Computed values

[PBEsol on r2SCAN+rVV10 geometries] unsupported (110) thin film of I41/amd anatase TiO₂ with a thickness of 12 metal-atom layers, with 1 adsorbed H₂O per face in a 25 Å² surface unit cell (remark: not checked against measurements; these methods wrongly put other TiO2 phases below rutile): energy relative to the bulk rutile (P42/mnm) phase and free H2O at 0 K = 11.0 meV per cation, energy of the crystal that it was cut from relative to the bulk rutile (P42/mnm) phase = -63.4 meV per cation
[r2SCAN on r2SCAN+rVV10 geometries] a free-standing (110) film of 4 cation layers cut from rutile (P42/mnm) GeO2, 2×1 cell, with 1 H2O taken up on each face per 36 Å² cell (remark: not checked against measurements): energy relative to the bulk rutile (P42/mnm) phase and free H2O at 0 K = 146.8 meV per cation